Simulation summary

- CaCuPbO4 (I4mm): DFT-PBEsol average volume per atom 12.1 Å3/atom